Calculated properties

the second intermediate in the aqueous cleavage of the Ge-Si bond of GeH2(OH)-SiH3 (a cluster model of SiGe) by F⁻ with NH4⁺ (3 further explicit waters, etchant at 1 mol/L, its parts already together, associative path; at this point: with the bond broken and a new group on the center) was studied in ωB97M-V/SMD//B3LYP-D4, where its IAO partial charge of the central Ge equals 1.23 e, its leaving Si atom charge (IAO) equals -0.26 e and its WBI(Ge–F, new bond) equals 0.56.

Ir on Si's site in zinc-blende SiGe (F-43m) (an ordered alloy, charge 0, spin 1/2, about C3v symmetry, nucleus: Ge with 4 Si at 2.40 to 2.41 Å, 6.13 Å from the atom with the most spin, mean of 3 alike) was studied in HSE06 hybrid DFT, where its Voronoi atomic spin population ρ equals 0.017 electrons, its s-orbital spin population in the atom's PAW sphere equals 0.002 electrons, its PAW-sphere p spin population of the atom equals 0.008 electrons and its N_d↑ − N_d↓ in the atom's PAW sphere equals 0.001 electrons.

Within r2SCAN meta-GGA, a Zn atom (bonded to 4 O; 2.95 Å from the defect) at an O vacancy with one H 2.9 Å away (charge -1; as H on metal; the missing O was bonded to 4 Zn; the metals nearest to the vacant site are Zn at 1.5 Å, Zn at 1.6 Å, Zn at 1.8 Å, Zn at 2.3 Å and Zn at 3.2 Å) in amorphous In-Zn oxide (In:Zn = 1:2) (remark: such values missed their lab check; a learned potential made the glass; it may ionize in a larger cell; metals trap two of the electrons, and in HSE06 such forms are almost never as stable as charge +1) is found to have a C_Q (e²qQ/h) of ⁶⁷Zn of 13.7 MHz and an EFG asymmetry parameter η of 0.74.

The band of the rock of GeH2 bonded to two Ge (mixed with the rock of GeH2 bonded to Ge; one mode per cell) at the reacting site after the step Ge2H6(g) → Ge2H5* + H* (at neighbouring atoms of two dimers in one row (bare Si and bare Ge)) on clean (2 × 1) Si(001) surface (in-plane cell area of 2.4 nm²) was studied in rev-vdW-DF2 (remark: the product may have lower forms; less sure, as it couples to atoms that were held), where its harmonic vibrational wavenumber ν̃ equals 315 cm-1.

Nᵢ migration in tungsten hemicarbide (W₂C) (P-31m, trigonal) (at the energy minimum N displaces one C atom and sits on its lattice site) was studied in r²SCAN+rVV10 on rescaled r²SCAN geometries (remark: not checked against measurements; the lowest interstitial has a host atom off its site, which may take a high barrier to reach; in the undisturbed crystal it would dissolve less, bind to vacancies more strongly and perhaps move faster; reaching this path from the most stable site may cost more), where its migration energy for three-dimensional diffusion excluding zero-point energy equals 2.06 eV and its migration energy E_m for three-dimensional diffusion including r2SCAN ZPE equals 2.05 eV.

Within r²SCAN+rVV10 on rescaled rev-vdW-DF2 geometries, outward diffusion of Cl at the Si-terminated tetragonal WSi2(112) surface (1.2 Cl atoms/nm², from its most stable site 2.15 to 4.3 Å deep to that on the surface) (remark: not checked against measurements; metastable, as a structure with a displaced host atom lies lower; the saddle leads to a state with a displaced host atom; not the effective barrier, as the route passes a lower minimum that would trap the atom) is found to have an E_TS − E_IS without zero-point energy of 0.32 eV.

Manganese at the aluminum position (Mn_Al) in wurtzite aluminium nitride (charge -1, spin 5/2, about C3v symmetry, nucleus: N with 3 Al at 1.84 to 1.85 Å and 1 Mn at 2.08 Å, 2.08 Å from the atom with the most spin) was studied in HSE06 hybrid DFT, where its smallest-magnitude principal value of the ¹⁴N hyperfine tensor equals 0.85 MHz, its nitrogen-14 hyperfine interaction tensor eigenvalue with the middle absolute value equals 0.85 MHz, its largest-magnitude principal component of the nitrogen-14 hyperfine interaction equals 1.55 MHz and its core spin-polarisation contribution to the ¹⁴N Fermi contact term equals -0.34 MHz.

Within HSE06 on r²SCAN geometries, a Zn atom (bonded to 5 O; to 6 O without the defect; 3.45 Å from the defect) at an O vacancy holding one H (charge -1; as H on metal; the missing O was bonded to 1 In and 2 Zn; nearest metals Zn at 1.8 Å, Zn at 2.0 Å, In at 2.1 Å, In at 3.3 Å and Ga at 3.4 Å) in a-InGaZnO (In:Ga:Zn = 3:1:2) (remark: such values missed their lab check; a learned potential made the glass; it may ionize in a larger cell; metals trap two of the electrons, and in HSE06 such forms are almost never as stable as charge +1) is found to have a C_Q (e²qQ/h) of ⁶⁷Zn of 14.9 MHz.

Within harmonic transition-state theory on r²SCAN+rVV10//rev-vdW-DF2, SiHF* → SiF* + H* on Co/Si-terminated CoSi₂(110) (remark: the same calculation in rev-vdW-DF2 missed its lab check on barriers) is found to have a log10 of the forward rate constant in s⁻¹ at 200 °C of 11.8, a log10 of the forward rate constant in s⁻¹ at 300 °C of 12.0, a log10 of the forward rate constant in s⁻¹ at 400 °C of 12.1 and a log10 k_b (s⁻¹ per site, unit coverages) at 300 °C of 6.1.

Interstitial W in Ga7AlAs8 (F-43m) (an ordered alloy) was studied in HSE06 hybrid DFT, where its shortest W–Ga bond length, q = +2 equals 2.56 Å, its shortest W–Ga bond length, q = +1 equals 2.54 Å and its shortest W–Ga bond length, q = 0 equals 2.53 Å.

Within DFT (PBEsol), the band of the Hf-Cl stretch of Cl bonded to Hf (one mode per cell) at the reacting site after the step HfCl4 → HfCl3* + Cl* on adsorbate-free β-Ga₂O₃(010) surface (in-plane cell area of 1.4 nm²) (remark: not checked against measurements; other bonds also changed, which the equation doesn't show; the product may have lower forms; rough, from few k-points) is found to have an absolute IR intensity A per cell (E ∥ surface, both directions summed) of 13 km/mol.

Within RPBE//r²SCAN+rVV10, α-Al₂O₃(1-102) (initially bare) at a coverage of 4.1 HF/nm² (surface area of 1.22 nm² per cell) is found to have a ΔV_vac relative to the unmodified surface, referenced to the bulk-like potential in the slab interior of 1.38 eV.

An O atom (neighbours Ga at 1.84 Å (which has 5 O), Ga at 1.85 Å (4 O), In at 2.15 Å (6 O)) in amorphous In-Ga oxide (In:Ga = 1:2) (defect-free, quenched sample 7) was studied in r²SCAN ΔSCF (remark: not checked against measurements; a learned potential made the glass), where its ΔBE(O 1s) relative to the O mean in the defect-free film equals -0.06 eV.

A Ga atom (neighbours O at 1.87, 1.87 and 1.89 Å; nearest metal In at 2.95 Å; 1.66 Å from the defect) with the most spin in its sphere at an O vacancy holding one H (charge 0; as H on metal; the missing O was bonded to 1 In and 2 Ga; nearest metals Ga at 1.7 Å, In at 1.9 Å, Ga at 2.3 Å, Ga at 3.3 Å and In at 3.4 Å) in amorphous In-Ga-O with In:Ga = 1:5 was studied in r2SCAN meta-GGA (remark: not checked against measurements; a learned potential made the glass; this method's Ga and In couplings were 30 to 70% too small in two measured radicals; the isotropic part lacks core polarization; this form is never the stable one in HSE06), where its isotropic hyperfine parameter for ⁶⁹Ga equals 2956 MHz, its ⁶⁹Ga principal hyperfine coupling (smallest in magnitude) equals 2886 MHz, its ⁶⁹Ga HFC tensor principal value of intermediate magnitude equals 2889 MHz and its largest-magnitude principal component of the gallium-69 hyperfine interaction equals 3093 MHz.

The reaction SiH2Cl* → SiH2* + Cl* (decomposition of an adsorbed fragment; the group's Cl moves to a surface Si atom that is three or more bonds from its site, and its Si atom bonds to a surface Si atom that is two bonds from its site) at the two atoms of one dimer (Si-SiH2Cl and Si-Cl) on otherwise clean Si(001)-2×1 with one C atom occupying the closest equivalent top site that is not bonded to the site (A = 2.36 nm² per surface cell) was studied in HSE06-D3(BJ)//r²SCAN+rVV10 (remark: not checked against measurements; the reference surface relaxed to a lower form), where its best-site reaction energy to the product, among the sites sampled equals -0.60 eV.

The gallium–arsenic complex (Ga_Si–As_Si) in low quartz (silicon(IV) oxide) (lowest formation energy configuration for each q) was studied in HSE06 hybrid DFT (remark: not checked against measurements), where its trace of the relaxation volume tensor for q = +1, E_F at the VBM equals 0.6 Å³ and its relaxation volume ΔV_rel of the +1 charge state, Fermi energy at the conduction band edge equals 17.4 Å³.

Within rev-vdW-DF2, the reaction HCOOH* → HCO* + OH* on Ir(111) precovered with 1.9 (EtCp) per nm² (in-plane cell area 1.61 nm²) is found to have a C-O bond length in the transition state (breaking bond) of 1.91 Å, a rigid-slab imaginary frequency at the first-order saddle point, given as a positive number of 244 cm-1, a net Bader charge on the adsorbate in the activated complex of -0.69 e and a change in forward activation energy on including zero-point energy of -0.02 eV.

Within r²SCAN-D4/SMD//B3LYP-D4, Cd–Se bond oxidation in Cd(OH)(H₂O)₂-SeH (CdSe cluster model) by aqueous H₂O₂ (reactants plus 3 explicit H2O, etchant conc. 1 M, multistep oxidative route) (remark: this method missed its lab check; includes the metal's uptake of water; the metal may hold too few waters) is found to have a ΔG of the reactant complex vs. separated reactants (25 °C) of -18.9 kJ mol⁻¹, a first transition-state Gibbs energy referenced to infinitely separated reactants (cadmium–oxygen bond formation and 2 hydrogen transfers, 25 °C) of -4.4 kJ mol⁻¹, a ΔG of the intermediate vs. separated reactants (bond intact, new ligand other than H2O on the metal, 25 °C) of -16.4 kJ mol⁻¹, a free energy of the second transition state (formation of the Se-O bond, cleavage of the Cd-Se and O-O bonds and hydrogen transfer) with respect to the isolated reactants at 25 °C of 41.0 kJ mol⁻¹ and a ΔG of the product complex vs. separated reactants (25 °C) of -151.2 kJ mol⁻¹.

A surface Ga atom (bonded to 3 N, and to O of the adsorbate; level with the adsorbate-free surface's top heavy atom) beside intact adsorbed W(CO)6 on pristine GaN(10-10) (areal coverage of 1.01 per square nanometer) was studied in r²SCAN on r²SCAN+rVV10 geometries (remark: at best metastable, as a reacted form is lower), where its ground-state partial charge on Ga from Bader analysis equals 1.65 e and its Bader charge on Ga in the core-hole state, including the charge of the hole equals 1.95 e.

Within DFT (PBEsol), polar orthorhombic (Pca21) HfO2 with Ca on 6.25% of the cation sites and W on 6.25% of the cation sites (stress-free, one quasi-random Hf28Ca2W2O64 cell, single domain, axis 1 the long one and 3 along the polarization as counted from fluorite) (remark: not checked against measurements) is found to have a 33 component of the piezoelectric strain tensor d of -2.1 pm/V, a 31 component of the piezoelectric strain tensor d of -4.0 pm/V, a 32 component of the piezoelectric strain tensor d of -1.7 pm/V, a 15 component of the piezoelectric strain tensor d of -2.9 pm/V, a 24 component of the piezoelectric strain tensor d of 8.1 pm/V and a clamped-film piezoelectric coefficient d33,f along c of -3.82 pm/V.

Within PW6B95-D3(BJ)//ωB97X-D3(BJ), the gas-phase oxidative addition Ru(acac)2(CO) + N2H4 → Ru(acac)2(NH2)2(CO) (acac: acetylacetonate) (remark: the same calculation in ωB97M-V missed its lab check on transition metals' reaction enthalpies; a species has a lower, rearranged form) is found to have a heat of reaction ΔH at 298 K of -2.2 kJ mol⁻¹.

Within RPBE//rev-vdW-DF2, the reaction Rh(CH2CHCH2)(CO)2* → Rh(CH2CCH2)(CO)2* + H* on Si-terminated MnP-type RhSi(011) (axes b < a < c) precovered with 7.6 CH3 per nm² (in-plane cell area 1.58 nm²) (remark: the barrier may be far too high, as the path may not begin at the reactant's lowest pose; the layer rearranges into a higher form than its reference, and a lower one may exist; the search may have missed a lower arrangement of the layer; the barrier may be too low, as DFT didn't follow the whole path) is found to have an apparent activation barrier, referenced to the gas-phase reactant of 4.18 eV and a coverage-induced shift of the transition-state energy from its clean-surface value, both relative to the gas phase of 3.50 eV.

The scandium–lanthanum complex (Sc_Hf–La_Hf) in ordered Hf₀.₅Zr₀.₅O₂ (Pc, monoclinic) (polar orthorhombic phase, Hf and Zr in alternate (001) planes, charge -1, spin 1/2, about C1 symmetry, nucleus: La with 8 O at 2.30 to 2.94 Å, part of the defect, 2.31 Å from the atom with the most spin) was studied in HSE06 hybrid DFT (remark: this charge is never the stable one; the isotropic part lacks core polarization), where its smallest-magnitude principal value of the ¹³⁹La hyperfine tensor equals 86.2 MHz, its lanthanum-139 principal hyperfine constant A_2 (second largest in magnitude) equals 86.9 MHz and its lanthanum-139 principal hyperfine constant A_zz (largest in magnitude) equals 225 MHz.

An In atom (bonded to 5 O; 3.59 Å from the defect) at interstitial H (charge +1; as a hydroxyl; nearest metals Zn at 2.4 Å, Ga at 2.5 Å, Zn at 2.5 Å, In at 2.9 Å and In at 3.1 Å) in a-InGaZnO (In:Ga:Zn = 3:2:1) was studied in r2SCAN meta-GGA (remark: not checked against measurements; a learned potential made the glass; without the cell's charged background, about 0.2 eV higher per unit of positive charge; with the core hole its sign may differ), where its ΔE_B(In 1s, initial state) with respect to the pristine-film In average equals 0.45 eV and its initial-state contribution to the In 1s binding energy shift, referenced to the same atom with no defect present equals 0.19 eV.